Computed values

Q: What does r2SCAN meta-GGA give for an O atom (bonded to 2 In and 2 Ga; 2.70 Å from the defect) at an O vacancy holding one H (charge +1; as H on metal; the missing O was bonded to 3 In and 1 Zn; nearest metals In at 2.1 Å, In at 2.3 Å, In at 2.4 Å, Zn at 2.4 Å and Zn at 3.0 Å) in a-InGaZnO<sub>4</sub> (remark: not checked against measurements; a learned potential made the glass; without the cell's charged background, about 0.2 eV higher per unit of positive charge; with the core hole its sign may differ)?
A: The initial-state O 1s binding energy relative to the average for oxygen in the defect-free film is 0.34 eV and the initial-state ΔBE(O 1s) vs. the same atom without the defect is 0.36 eV.

Task: estimate the r2SCAN meta-GGA result for an O atom (bonded to 2 In and 1 Ga; 2.99 Å from the defect) at an O vacancy holding two H (charge 0; as two H on metals; the missing O was bonded to 2 Ga and 1 Zn; nearest metals Ga at 1.9 Å, Zn at 1.9 Å, Ga at 2.2 Å, Ga at 2.8 Å and In at 3.6 Å) in amorphous In-Ga-Zn oxide (In:Ga:Zn = 2:1:1) (remark: not checked against measurements; a learned potential made the glass; includes a lasting rearrangement of the glass; with the core hole its sign may differ).
Answer: initial-state O 1s binding energy relative to the average for oxygen in the defect-free film 0.04 eV and initial-state ΔBE(O 1s) vs. the same atom without the defect 0.02 eV